Simulation summary

- InP [F4̄3m], nickel on the indium sublattice at the In-core 30° Shockley partial dislocation, Burgers vector 1/6⟨112⟩, line along ⟨110⟩, glide plane (111), core structure: glide set, with its core atoms paired along the line, one defect per 16.7 Å of line: DFT-r2SCAN distance from Ni to its nearest atom (in the bulk, charge -1) 2.32 Å, Löwdin charge of Ni (in the bulk, charge -1) 0.86 e, Hirshfeld moment of Ni (in the bulk, charge -1) 1.29 μB
- Ge [Fd-3m], Ni on Ge's site at the Lomer edge dislocation, Burgers vector 1/2⟨110⟩, line along ⟨110⟩, glide plane (001), core structure: 5/7 ring, one defect per 16.1 Å of line: DFT-r2SCAN (remark: the crystal between the cell's cores is strongly sheared) distance from Ni to its nearest atom (in the bulk, charge 0) 2.30 Å, Löwdin charge of Ni (in the bulk, charge 0) 0.63 e, Hirshfeld moment of Ni (in the bulk, charge 0) 0.79 μB, relaxation volume (in the bulk, charge 0) -7.8 Å³
- an extra Ni atom in amorphous GeSe, charge 0, mean over cells' lowest sites: DFT-r2SCAN (remark: this method missed its lab check; a learned potential made the glass) distance from Ni to its nearest atom 2.29 Å
- Au [Fm3̄m], Ni solute substituting for Au at the edge dislocation with Burgers vector 1/2⟨110⟩, Burgers vector 1/2⟨110⟩, line along ⟨112⟩, glide plane (111), one defect per 10.0 Å of line: DFT-PBEsol distance from Ni to its nearest atom (at the core) 2.65 Å, Löwdin charge of Ni (at the core) 0.16 e, distance of its best site from the core's centre 5.6 Å, excess Voronoi volume of its best site in the clean core -1.3 %